We ran r2SCAN on HSE06 geometries on N at the O position paired with Si at the Hf position in ferroelectric orthorhombic HfO₂ (charge 0, spin 1/2, on the O site with 3 Hf at a mean 2.10 Å, about C1 symmetry, nucleus: Hf with 6 O at 2.10 to 2.22 Å and 1 N at 2.24 Å, 2.24 Å from the atom with the most spin) (remark: this charge is never the stable one; the electron may be partly the host's own; the isotropic part lacks core polarization) and found that its isotropic component of the ¹⁷⁷Hf hyperfine tensor is -23.5 MHz and its ¹⁷⁷Hf dipolar HFC A_dip (A∥ = A_iso + 2A_dip) is -0.70 MHz.